Computed values

(NO2F)(ClF5) (No. 8) by BSE on r²SCAN → linear dichroism of the O K edge 10.722 Mb, depth of the O K edge's first peak under the conduction band by the Bethe-Salpeter equation 5.6 eV